Computed values

r2SCAN meta-GGA run on Ag2 Se1 Sn1 Te2 in Cmc21, no. 36 finished: r2SCAN-BTE phonon thermal conductivity at 300 K, maximised over all directions = 0.69 W/(m K)
r2SCAN meta-GGA run on Ba4 O10 Zr3 in I4/mmm, no. 139 finished: r2SCAN-BTE phonon thermal conductivity at 300 K, maximised over all directions = 3.54 W/(m K)
r2SCAN meta-GGA run on As4 Fe1 in P21/c, no. 14 finished: r2SCAN-BTE phonon thermal conductivity at 300 K, maximised over all directions = 12.44 W/(m K)
r²SCAN+rVV10 run on Ba1 S2 Sn1 in P21/c, no. 14 finished: r2SCAN-BTE phonon thermal conductivity at 300 K, maximised over all directions = 1.86 W/(m K)
r2SCAN meta-GGA run on La1 S3 Sc1 in Pnma, no. 62 finished: r2SCAN-BTE phonon thermal conductivity at 300 K, maximised over all directions = 2.68 W/(m K)
r²SCAN+rVV10 run on pyrite-type MgSe2 in Pa-3, no. 205 finished: r2SCAN-BTE phonon thermal conductivity at 300 K, maximised over all directions = 7.40 W/(m K)
r2SCAN meta-GGA run on ScVO2(SO3)2 in P21/c finished: r2SCAN-BTE phonon thermal conductivity at 300 K, maximised over all directions = 2.21 W/(m K)
r²SCAN+rVV10 run on ordered Mg0.25Cd0.25Zn0.5Te in I-4, no. 82, temperature: 300 finished: r2SCAN-BTE phonon thermal conductivity at 300 K, maximised over all directions = 6.75 W/(m K), directionally averaged lattice thermal conductivity κl at 300 K for a monoisotopic composition (Peierls–Boltzmann equation, r2SCAN) = 6.79 W/(m K), r2SCAN BTE 4ph share of heat-carrying phonon scattering at T = 300 K = 20.4 %, κ-weighted median phonon MFP (r2SCAN, BTE, 300 K) = 228.8 nm, BTE-calculated LTC along the a axis at 300 K using r2SCAN = 6.75 W/(m K), lattice thermal conductivity along the b axis at 300 K (BTE, r2SCAN) = 6.75 W/(m K)
r2SCAN meta-GGA run on SnSe2 in Fd-3m finished: r2SCAN-BTE phonon thermal conductivity at 300 K, maximised over all directions = 3.68 W/(m K)
r2SCAN meta-GGA run on stannite-type CuZn2GaS4 finished: r2SCAN-BTE phonon thermal conductivity at 300 K, maximised over all directions = 16.80 W/(m K)
r2SCAN meta-GGA run on Al1 Ga2 N3 in Imm2, no. 44 finished: r2SCAN-BTE phonon thermal conductivity at 300 K, maximised over all directions = 149.86 W/(m K)
r2SCAN meta-GGA run on Ga1 La3 Se6 in Cmc21, no. 36 finished: r2SCAN-BTE phonon thermal conductivity at 300 K, maximised over all directions = 2.16 W/(m K)
r2SCAN meta-GGA run on As4 Cd1 Ga4 S1 in Cm, no. 8, temperature: 300 finished: r2SCAN-BTE phonon thermal conductivity at 300 K, maximised over all directions = 14.61 W/(m K), directionally averaged lattice thermal conductivity κl at 300 K for a monoisotopic composition (Peierls–Boltzmann equation, r2SCAN) = 11.87 W/(m K), r2SCAN BTE 4ph share of heat-carrying phonon scattering at T = 300 K = 11.9 %, κ-weighted median phonon MFP (r2SCAN, BTE, 300 K) = 211.1 nm, BTE-calculated LTC along the a axis at 300 K using r2SCAN = 10.39 W/(m K), lattice thermal conductivity along the b axis at 300 K (BTE, r2SCAN) = 14.61 W/(m K)
r²SCAN+rVV10 run on Mg4TeSe2S in P-4m2 finished: r2SCAN-BTE phonon thermal conductivity at 300 K, maximised over all directions = 11.39 W/(m K)
r2SCAN meta-GGA run on Ga2TeS2 in I41md finished: r2SCAN-BTE phonon thermal conductivity at 300 K, maximised over all directions = 4.36 W/(m K)
r²SCAN+rVV10 run on Ba2 Ga1 Ge1 N1 in P21/m, no. 11 finished: r2SCAN-BTE phonon thermal conductivity at 300 K, maximised over all directions = 3.86 W/(m K)